{"compound": "amorphous Si3N4, surface groups: 4.3 NH2/nm² + 4.3 NH/nm²", "system": "reaction BuCCH → C6H9* + H* (by C-H scission, opening one of the surface's Si-N bonds; BuCCH = 1-hexyne), surface cell area 1.16 nm²", "method": "ωB97M-V//r2SCAN+rVV10", "remark": "r2SCAN+rVV10 missed its lab check on barriers; its edge-sharing tetrahedra may be unusually reactive; one patch of a glass that a learned potential made; the slab has a lower form", "activation barrier (from the adsorbed state) [eV]": 1.62, "transition-state energy (relative to the separated reactants) [eV]": 0.79}
{"compound": "the reaction Rh(C2H4)2(acac)* + H* → Rh(C2H4)2* + Hacac* on Rh(111)", "system": "Hacac: acetylacetone (enol), acac: acetylacetonate", "method": "optB88-vdW//rev-vdW-DF2", "remark": "this method puts whole depositions too far uphill", "reaction energy (each species adsorbed separately) [eV]": 0.18}
{"compound": "hcp Co", "system": "complex of a substitutional niobium dopant and a lattice vacancy (NbCo–VCo), at the lowest point of the migration energy curve", "method": "RPBE", "remark": "a rival form or path lies close; this method missed its lab check", "relaxation volume [Å³]": 2.1}
{"compound": "an isolated pair of neutral Sn and I atoms", "system": "lowest electronic state found, relative to the separate atoms", "method": "scalar-relativistic r2SCAN", "remark": "not checked against measurements", "interaction energy (1.4 Å apart) [eV]": 59.05, "interaction energy (1.5 Å apart) [eV]": 39.99, "interaction energy (1.6 Å apart) [eV]": 26.81, "interaction energy (1.8 Å apart) [eV]": 10.98, "interaction energy (2 Å apart) [eV]": 3.072, "interaction energy (2.2 Å apart) [eV]": -0.756}
{"compound": "gas-phase dissociative ionization e⁻ + Mo(NtBu)(NMe2) → Mo(NMe2)⁺ + NtBu + 2 e⁻", "method": "ωB97M-V//ωB97X-D3(BJ)", "remark": "not checked against measurements", "thermochemical threshold energy at 0 K [eV]": 10.74}
{"compound": "a-In2O3", "system": "O atom (of a hydroxyl; neighbours In at 2.18 Å (which has 5 O), In at 2.19 Å (5 O), In at 2.29 Å (7 O); H at 1.001 Å; 1.0 Å from the defect) at interstitial H (charge +1; as a hydroxyl; nearest metals In at 2.5 Å, In at 2.5 Å, In at 2.7 Å, In at 2.8 Å and In at 2.9 Å), broadened by 1 eV, energy scale aligned to the experimental peak of ZnO", "method": "r2SCAN with half a core hole", "remark": "such values missed their lab check; a learned potential made the glass", "onset of the O K-edge absorption (where the cross-section reaches 0.25 Mb) [eV]": 533.06, "centroid of the O K-edge absorption (over 528 to 548 eV) [eV]": 540.25, "peak energy of the O K-edge absorption (1st of 2 peaks) [eV]": 534.7, "peak energy of the O K-edge absorption (2nd of 2 peaks) [eV]": 541.1}
{"compound": "Ru (0001), bare", "system": "reaction [C2H3O2]* + TiCl4 → Cl* + [C2H3O2]TiCl3* at a full inhibitor layer of acetic acid (bound by AcOH → C2H3O2* + ½ H2; 7.6 per nm²), less one molecule per cell,, surface cell area 1.57 nm²", "method": "rev-vdW-DF2//r2SCAN+rVV10", "remark": "not checked against measurements", "reaction energy (from the separated reactants to the adsorbed products) [eV]": -1.35}
{"compound": "a-InGaZnO (In:Ga:Zn = 1:1:2)", "system": "O atom (bonded to 1 In and 3 Zn; 3.96 Å from the defect) at interstitial H (charge -1; as a hydroxyl; nearest metals Ga at 2.5 Å, In at 2.7 Å, Ga at 2.8 Å, In at 3.0 Å and Zn at 3.1 Å)", "method": "r2SCAN", "remark": "such values missed their lab check; a learned potential made the glass; the structure isn't a minimum in HSE06; metals trap two of the electrons, and in HSE06 such forms are almost never as stable as charge +1; includes a lasting rearrangement of the glass", "quadrupole coupling C_Q of ¹⁷O [MHz]": 0.81, "field-gradient asymmetry η": 0.16}
{"compound": "substitutional Cl at the S site in a freestanding 2H-WS2 monolayer under a tensile biaxial strain of 2%", "method": "r2SCAN+rVV10", "remark": "depends on the cell's size; a carrier spreads over the cell; a lower bound, as the guest's own compounds aren't counted; not checked against measurements", "formation energy when neutral (W-rich, with Cl from Cl2 gas) [eV]": 0.13, "formation energy when neutral (S-rich, with Cl from Cl2 gas) [eV]": 1.39}
{"compound": "4H-SiC", "space_group": "P6_3mc", "system": "substitutional calcium impurity at the silicon site (CaSi), minimum-energy configuration at every charge state", "method": "HSE06", "remark": "the spin is unsure; not checked against measurements", "lowest principal value of the elastic dipole (positive if it expands the crystal) (charge 0) [eV]": 16.4, "middle principal value of the elastic dipole (positive if it expands the crystal) (charge 0) [eV]": 20.9, "highest principal value of the elastic dipole (positive if it expands the crystal) (charge 0) [eV]": 21.0}
{"compound": "the aqueous equilibrium [SbF(OH)5]⁻ + HF ⇌ [SbF2(OH)4]⁻ + H2O", "method": "ωB97M-V/C-PCM//B3LYP-D4 with no outer waters", "remark": "not checked against measurements, and ωB97M-V/SMD's mean absolute error on binding constants is 8.1 log units", "log10 of the equilibrium constant at 25 °C": 7.7}
{"compound": "single W adatom on Si0.5Ge0.5(100)-(2×1), with one H on each dimer atom", "system": "reacted surface configurations included", "method": "HSE06+D3(BJ)//r2SCAN+rVV10", "remark": "the same calculation in r2SCAN+rVV10 missed its lab check; it reacts with the surface, and a lower structure may well be missing", "binding energy against the free atom (positive if bound) [eV]": 4.01}